Calculated properties

r²SCAN gives trigonal BiAlSbO6 (P-31c, #163) a λ_dip (reflectance) of 740 nm and a dip reflectance of 9 %.
r²SCAN+U+rVV10 predicts that triclinic CsTlCo2Cl8 (P-1, #2) has a hole effective mass m_h* at 8° to the [110] axis of 6.2 m_0, a hole effective mass m_h* at 16° to the [1−1−1] axis of 7.8 m_0 and a hole effective mass m_h* at 23° to the [1−11] axis of 18 m_0.
r²SCAN+rVV10 predicts that monoclinic Y4SbTeSe2 (P2/m, #10) has a heat of formation of -1.8 eV atom⁻¹.
r²SCAN+rVV10 gives triclinic Ti2Se9 (P-1, #2) a mean net atomic charge of Ti from Bader analysis of 1.64 e and a mean net atomic charge of Se from Bader analysis of -0.36 e.
r²SCAN predicts that 119Sn Mössbauer spectroscopy of orthorhombic RuInSn2 (Cmcm, #63) has a chemical isomer shift of tin relative to SnO2 or CaSnO3 of 1.88 mm/s, a Sn quadrupole splitting of -0.76 mm/s, a Sn-site V_zz of 8.90 ×10²¹ V/m² and an electric field gradient asymmetry η at the tin nucleus of 0.40.
r²SCAN gives hexagonal Fe (P6_3/mmc, #194) an electron occupation of the 3d subshell per iron atom of 6.7 and an iron 3d band centre (filled states only, Fermi level at zero) of -2.86 eV.
HSE predicts that hexagonal Rb2CmF6 (P-62m, #189) has a theoretical E_g^dir of 1.95 eV.
r²SCAN predicts that orthorhombic HfGe2 (Fddd, #70) has an unscreened intraband plasma energy of 5.97 eV, a lowest principal unscreened plasma frequency of 5.73 eV, a ħω of the lowest plasmon of 18.38 eV, a total solar absorptance of an opaque surface of 39 %, a visible light transmittance of a 10 nm film of 19 % and an energy width ΔE of the hyperbolic window of 0.00 eV.
r²SCAN predicts that Sc2CoSn2 (C2/m) has a heat of formation of -0.5 eV atom⁻¹.
r²SCAN+rVV10 gives triclinic UHCl6 (P-1, #2) an absolute value of the spin moment μ_S at the U site (SOC included) of 0.98 Bohr magnetons and a net spin magnetisation including spin-orbit coupling of 0.93 μB per formula unit.
r²SCAN+rVV10 predicts that monoclinic Sn2OF2 (C2/m, #12) has an in-plane m_e* of 1.6 m_0, an electron DOS effective mass of 3.1 m_0, a CB effective density of states at 300 K of 1.4e+20 cm⁻³, a spacing of the two lowest CBs of 0.31 eV, a hole effective mass m_p* of 1.0 m_0 and a hole mass m_h along the layers of 3.8 m_0.
HSE predicts that monoclinic Hg2GeF8 (C2/m, #12) has a theoretical E_g^dir of 4.02 eV, a theoretical electronic band gap E_g with SOC included of 3.34 eV and a theoretical direct band gap with SOC of 3.82 eV.
HSE predicts that monoclinic SrAg2GeSe2S2 (C2, #5) has a theoretical E_g^dir of 1.28 eV and a theoretical electronic band gap E_g with SOC included of 1.11 eV.
r²SCAN shifted to the HSE06 gap predicts that monoclinic RbGaP4O12 (C2/m, #12) has a n(0) of 1.53, an ε_∞ of 2.34, a 589 nm refractive index of 1.54, an optical anisotropy Δn in the long-wavelength limit of 0.015, a birefringence Δn at 589 nm of 0.016 and an Abbe coefficient of 82.
r²SCAN predicts that cubic Laves phase SrIr2 has an unscreened intraband plasma energy of 3.65 eV, a ħω of the lowest plasmon of 7.07 eV, a localized surface plasmon resonance quality factor −ε_1/ε_2 at 633 nm of 0.39, a total solar absorptance of an opaque surface of 32 %, a visible light transmittance of a 10 nm film of 15 % and an average interband ε₂ between 800 and 2500 nm of 50.
r²SCAN predicts that Zr5Mn4Zn (P4/mmm) has a total magnetic moment per atom of 0.0 μ_B/atom.
r²SCAN+rVV10 gives trigonal MnTi5S10 (P-3m1, #164) a ρ × λ (worst axis) of 660 ×10⁻¹⁶ Ω m² and a current spin polarisation P of -65 %.
r²SCAN predicts that triclinic Na5H7S4O18 (P-1, #2) has an electron DOS effective mass of 0.53 m_0, a CB effective density of states at 300 K of 9.8e+18 cm⁻³, a spacing of the two lowest CBs of 1.60 eV, a hole effective mass m_p* of 12 m_0, a density of states effective mass of holes of 15 m_0 and an effective density of states in the valence band at 300 K of 1.5e+21 cm⁻³.
r²SCAN predicts that cubic ZrPdZnIn (F-43m, #216) has a bulk modulus B_0 of 129 GPa.
r²SCAN gives Y4PdGe8 (Pmm2) a closest Pd–Ge contact distance of 2.43 Å, a shortest Ge–Ge bond length of 2.51 Å and a closest Y–Ge contact distance of 2.97 Å.
r²SCAN+U predicts that monoclinic In2UBr4Cl2 (C2/m, #12) has a total magnetic moment per atom of 0.2 μ_B/atom.
r²SCAN predicts that Sc4Cu3In (R-3m) has an optical dielectric constant (real part, 633 nm) of 0.95 and an imaginary permittivity ε″ at 633 nm of 11.
r²SCAN gives orthorhombic NiRhVS4 (Imma, #74) an average atomic basin volume of nickel from Bader analysis of 12.7 Å³, an average atomic basin volume of rhodium from Bader analysis of 13.9 Å³, an average atomic basin volume of vanadium from Bader analysis of 9.2 Å³ and an average atomic basin volume of sulfur from Bader analysis of 20.0 Å³.
r²SCAN predicts that monoclinic CaNi3Si2 (C2/m, #12) has a mean net atomic charge of Ca from Bader analysis of 1.38 e, a mean net atomic charge of Ni from Bader analysis of -0.44 e and a mean net atomic charge of Si from Bader analysis of -0.03 e.